At the GGA-PBE level, Ag3 Al1 Cu2 (P2/m) (remark: doubtful: the cell and its end members may not have kept one structure) shows a Cu5Al–Ag5Al mixing energy (P2/m endmembers as reference) of 80.88 meV/atom.